Computed values

Q: What does ωB97M-V//ωB97X-D3(BJ) give for the gas-phase dissociation PO(OH)2⁻ → P(OH)2⁻ (as loosely held pieces) + O (remark: not checked against measurements; a ground state's spin is unsure)?
A: The energy of dissociation at 0 K is 7.28 eV.

Q: What does TASK on r²SCAN geometries give for hexagonal ZnO (P63mc) with I substituting for 6.25% of the O atoms (2.6×10²¹ cm⁻³) (periodic dopants in the neutral charge state, lattice vectors of the r2SCAN-relaxed undoped host, spin-orbit effects omitted) (remark: the same calculation in HSE06 missed its lab check)?
A: The increase in the optical gap ΔE_g,opt (undoped host, rigid bands, equal electron density) is 1.948 eV, the optical effective mass for the same electron doping modeled by a rigid Fermi-level shift in the undoped host is 0.559 m₀ and the unscreened Drude plasma frequency of the pure host with equivalent rigid-band electron doping is 2.55 eV.

Q: What does hybrid DFT (HSE06) give for V_O near the interface of HfO2/SiO2 on Si0.75Ge0.25(001) pseudomorphically strained to Si (0.7 Å into the amorphous SiO2 from interface 1, the upper (001) face of Si0.75Ge0.25 against SiO2, total charge 0, reaction: Si-Si + H2 → Si-H + H-Si) (remark: one path at one site in one model; not checked against measurements)?
A: The reverse barrier is 2.41 eV.

Q: What does RPBE give for Si at the coincidence interface of Cu(111) with Si-terminated 3C-SiC(111) (0.72 nm² of interface per solute atom, surface cell ratio 13:9, relative rotation 13.9°, residual SiC strain -1.4% / -1.4%) (remark: not checked against measurements; an idealized interface, with no sites tried inside the SiC)?
A: The solute segregation energy to the lowest-energy site from a substitutional site in bulk Cu (negative if bound) is -0.33 eV.

Task: estimate the binary-encounter-Bethe (BEB) theory on Hartree-Fock orbitals with an ωB97M-V threshold result for gaseous AlCl(NMe3) (name: chloro(trimethylamine)aluminium) (remark: not checked against measurements).
Answer: total electron impact ionisation cross-section at 8 eV 0.260 Å², total electron impact ionisation cross-section at 10 eV 1.17 Å², total electron impact ionisation cross-section at 12 eV 2.02 Å², total electron impact ionisation cross-section at 15 eV 3.83 Å², total electron impact ionisation cross-section at 20 eV 7.43 Å² and total electron impact ionisation cross-section at 30 eV 12.5 Å²

Task: estimate the hybrid DFT (HSE06) result for wz-GaN:Li,P with 8.33% Li and 8.33% P as percentages of all cation sites (zero external stress, random alloy modelled by one Ga40Li4P4N48 SQS, no domain walls) (remark: not checked against measurements).
Answer: piezoelectric coefficient e31 -0.42 C m⁻², piezoelectric coefficient e15 -0.24 C m⁻² and clamped-film piezoelectric coefficient e31,f -0.50 C m⁻²

Q: What does DFT-PBEsol give for interstitial zinc in gallium(III) nitride (GaN) (defect charge of +2)?
A: The on-site spring constant k_min of zinc in the most compliant direction is 9.7 eV/Å², the intermediate principal value of the onsite force-constant tensor Φ_ii of the zinc atom is 15.4 eV/Å² and the on-site spring constant k_max of zinc in the direction of greatest stiffness is 15.4 eV/Å².

Task: estimate the r²SCAN on HSE06 geometries result for a carbon dopant on a silicon site in low quartz (silicon dioxide) (charge -1, spin 1/2, about C1 symmetry, nucleus: Si with 4 O at 1.60 to 1.63 Å, 2.9 Å from the atom with the most spin) (remark: this charge is never the stable one).
Answer: atomic spin population (Voronoi partitioning) 0.022 electrons

Task: estimate the PBEsol ΔSCF on r²SCAN+rVV10 geometries result for an N atom (in C6H18HfN3; bonded to 2 C and Hf) of the adsorbed product of the step Hf(NMe2)4 → Hf(NMe2)3* + NMe2* on clean (-111) face of ZrO2 in the monoclinic phase (adsorbate coverage of 0.75 per nm²) (remark: its lab check passed, but had no case like this; the product may have lower forms).
Answer: N 1s core-level binding energy (CLBE, from the surface's pre-adsorption vacuum level, aligned to one measured peak) 402.96 eV

Q: What does transition-state theory on r²SCAN-D4//PBE0-D3(BJ) give for the gas-phase reaction Ga(NEt2)3 + H2O → Ga(NEt2)2(OH) + HNEt2 (remark: not checked against measurements; the saddle lies below the separated products; the reactants first form a complex; the barrier from the reactants' complex may be much higher)?
A: The common logarithm of the pseudo-unimolecular rate constant in s⁻¹ at 200 °C with the co-reactant at 100 Pa is 5.4, the common logarithm of the pseudo-unimolecular rate constant in s⁻¹ at 300 °C with the co-reactant at 100 Pa is 4.8 and the common logarithm of the pseudo-unimolecular rate constant in s⁻¹ at 400 °C with the co-reactant at 100 Pa is 4.4.

Task: estimate the DFT-PBEsol result for the band of the symmetric C-H stretch of CH3 bonded to Ge (one mode per cell) at the reacting site after the step SiH3CH3(g) → SiH3* + CH3* (at neighbouring atoms of two dimers in one row (bare Ge and bare Ge)) on otherwise H-covered Si(001)-2×1 (2.4 nm² cell) (remark: the product may have lower forms).
Answer: harm. freq. 2959 1/cm

Task: estimate the LAK on r²SCAN geometries result for an O atom (bonded to 1 In and 2 Ga; 3.07 Å from the defect) at interstitial H (charge -1; as H on metal; nearest metals Zn at 1.7 Å, In at 2.2 Å, In at 2.2 Å, Ga at 2.9 Å and In at 3.3 Å) in reduced-density amorphous InGaZnO4 (ρ = 4.75 g cm⁻³) (remark: such values missed their lab check; a learned potential made the glass; usually not the lowest form at this charge; includes a lasting rearrangement of the glass).
Answer: ¹⁷O NMR quadrupolar coupling parameter C_Q 5.61 MHz

Task: estimate the rev-vdW-DF2//r²SCAN+rVV10 result for the reaction [C6H6N]* + RuCp2 → C5H5* + [C6H6N]Ru(C5H5) (RuCp2 = bis(cyclopentadienyl)ruthenium) at a full inhibitor layer of aniline (bound by aniline → C6H6N* + ½ H2; 5.4 per nm²), less one molecule per cell, on bare Cu(111) (1.48 nm² cell) (remark: not checked against measurements).
Answer: E(separated products) − E(separated reactants) 2.41 eV

Q: What does DD-PBE0 give for one H atom captured in an O vacancy in a-InGaZnO_x (In:Ga:Zn = 1:1:4) (mean across sites) (remark: a learned potential made the glass; not checked against measurements; leaves out levels buried in the valence band, so may be too shallow; some of its traps are shallow in r2SCAN, and may ionise in a larger cell)?
A: The occupied Kohn–Sham defect level relative to the CBM, q = -1 is -1.56 eV.

Q: What does ωB97M-V//PBE0-D3(BJ) give for the gas-phase reaction InCl2(NEt2) → InCl2(NHEt) + C2H4 (remark: not checked against measurements)?
A: The heat of reaction at 298 K (ΔH, negative if exothermic) is 76.8 kJ/mol, the ΔG_rxn at 298 K and 1 bar is 28 kJ/mol, the ΔG_rxn at 500 K and 1 bar is -7 kJ/mol and the ΔG_rxn at 700 K and 1 bar is -41 kJ/mol.

Q: What does r²SCAN+rVV10 give for wurtzite AlN with Zn on 8.33% of the cation sites and Si on 8.33% of the cation sites ((0001) film at -2% biaxial strain, one quasi-random Al40Zn4Si4N48 cell)?
A: The mean atomic charge of Al from Bader analysis is 2.50 e, the mean atomic charge of Zn from Bader analysis is 1.10 e, the mean atomic charge of Si from Bader analysis is 3.16 e and the mean atomic charge of N from Bader analysis is -2.44 e.